compound & case & theory & remark & QTAIM charge of the kicked Si atom prior to the kick [e] & average Bader charge on the bonded Si neighbours prior to recoil [e] \\
\hline
Si(100)-(2×1), with one OH and one H on each dimer, and every OH on the same side of the row, then modified (OH replaced by F: 3.4 per nm²) & recoil ejection of SiF from the surface, kick along the outward normal to the group SiF as a whole, which has 3 Si-Si bonds to the surface and whose Si lies 1.51 Å below the highest atom, 1.18 nm² cell at 0 K & r2SCAN meta-GGA & Bader's method divides the host's own bonds unreliably & 0.78 & 0.20 \\